First-principles data

crystal; space group; case; theory; average surface energy of the two slab faces [J m-2]; tensile surface stress averaged over both faces and all in-plane directions [N/m]
triclinic TeSe(012) surface; P1, No. 1; top layer half a plane of Te, then Te and, on the other side, top layer half a plane of Te, then Se; r2SCAN+rVV10; 0.29; 0.2
layered perovskite RuSr2O4(101) surface; I4/mmm, No. 139; top layer half a plane of Sr, then O; r2SCAN meta-GGA; 1.25; 0.7